First-principles data

Formula & Case & Theory & Remark & ΔG‡ at 80 °C (maximum rise in G from the reactants or any prior minimum) [kJ mol⁻¹] & lg(k/s⁻¹) per bond from Eyring theory at 80 °C and c(etchant) = 1 mol/L & ΔG‡ at 160 °C (maximum rise in G from the reactants or any prior minimum) [kJ mol⁻¹] & lg(k/s⁻¹) per bond from Eyring theory at 160 °C and c(etchant) = 1 mol/L \\
\hline
H3PO4-mediated scission of the B–N bond in B(NH2)2–NHB(NH2)2 in water (boron nitride cluster model) & 3 further explicit waters, etchant at 1 mol/L, associative path & ωB97M-V/SMD//B3LYP-D4 & this method missed its lab check; the change with temperature is unreliable; probably overstates the barrier, as another protonated group would leave first & 49.1 & 5.6 & 53.9 & 6.5 \\